Compound & Symmetry & Case & Method & Remark & Result & experimental value \\
\hline
Co3InN & Pm-3m & - & LDA & - & electronic density of states near the Fermi level (within about 0.2 eV) 0.843 states/eV per atom; spin polarisation near the Fermi level -25.80 %; maximum atom-resolved spin moment 0.729 μB & - \\
Ba2CrSbO6 & Fm-3m, No. 225 & - & N12 & - & maximum atom-resolved spin moment 2.675 μB & - \\
YScO2S & P4mm & - & GGA-PBEsol & - & ΔEf -3.17 eV atom⁻¹ & - \\
Ta2VC & P63/mmc & - & PET-OMat-S (machine-learned potential) & without LO-TO splitting & top zone-centre optical mode 646 cm-1 & - \\
Al3NO3 & R-3m, No. 166 & - & GGA-PBEsol & - & softest optical mode frequency at q = 0 (negative if unstable) 224.2 cm-1; orientation-averaged phonon thermal conductivity at 300 K 40.21 W m⁻¹ K⁻¹; κ_lat ⊥ c at 300 K 38.04 W m⁻¹ K⁻¹; phonon thermal conductivity along the c-axis at 300 K 44.55 W m⁻¹ K⁻¹; directionally averaged lattice thermal conductivity at 300 K without isotope scattering 40.25 W m⁻¹ K⁻¹ & - \\
SiGe & P3m1, No. 156 & +1.5% biaxial strain in the (0001) plane & GFN1-xTB (tight binding) & - & theoretical band-gap energy 0.39 eV & Si0.5Ge0.5 (alloy, amorphous): optical gap = 1.43 eV (film, hydrogenated a-Si,Ge:H, about 50 at.% Ge, magnetron sputtered, Tauc plot) \\
SnSi6C7 & R3m, No. 160 & - & r²SCAN & - & unit-cell parameter a 3.148 angstrom; lattice constant c 54.33 angstrom; calculated density 3.966 g/cm3; average nearest-neighbor distance 1.895 angstrom & - \\
PtPd & I4_1/amd, No. 141 & - & TPSS & - & average volume per atom 15.1 Å3/atom & - \\
In4Sb3Se & Pmm2, No. 25 & - & r2SCAN-L & - & electronic density of states near the Fermi level (within about 0.2 eV) 0.472 states/eV per atom & - \\
alpha-Sr2VO4 & I4/mmm & +3% biaxial strain in the (001) plane & rMS-RPBEl & - & electronic density of states near the Fermi level (within about 0.2 eV) 0.280 states/eV per atom; spin polarisation near the Fermi level 100 %; maximum atom-resolved spin moment 0.975 μB; strain-induced change in total energy 5.546 meV per atom; direction-averaged in-plane stress σip (positive for tension) 0.523 GPa & - \\
La2N & P-3m1 & - & HSE06 & - & softest optical mode frequency at q = 0 (negative if unstable) 95.18 cm-1 & - \\
SnSi4GeC4 & Cm, No. 8 & - & GGA-PBEsol & - & electronic density of states near the Fermi level (within about 0.4 eV) 0.091 states/eV per atom; Γ-point frequency of the computational cell's topmost phonon branch 829.5 cm-1; mixing energy relative to SnSi4Ge5 and SnSi4C5 in the Imm2 structure 181.2 meV per atom & - \\